Simulation summary

| Compound | System | Functional | Remark | Core-level Ga 2p binding-energy shift (relative to its element's mean in the defect-free film, mean over 8 sites where that is Ga) [eV] | Core-level Ga 2p binding-energy shift (relative to its element's mean in the defect-free film, lowest of 8 sites where that is Ga) [eV] | Core-level Ga 2p binding-energy shift (relative to its element's mean in the defect-free film, highest of 8 sites where that is Ga) [eV] | Scatter (1σ) of the core-level Ga 2p binding-energy shift (over 8 sites where that is Ga) [eV] | Core-level Zn 2p binding-energy shift (relative to its element's mean in the defect-free film, mean over 5 sites where that is Zn) [eV] | Core-level Zn 2p binding-energy shift (relative to its element's mean in the defect-free film, lowest of 5 sites where that is Zn) [eV] |
|---|---|---|---|---|---|---|---|---|---|
| a-InGaZnO4 cooled at a rate of 270 × 10¹² K/s | nearest metal to an H on metal at an O vacancy holding two H (charge 0) | r2SCAN ΔSCF | not checked against measurements; a learned potential made the glass; some sites include a lasting rearrangement of the glass | 0.10 | -0.10 | 0.33 | 0.14 | 0.15 | 0.09 |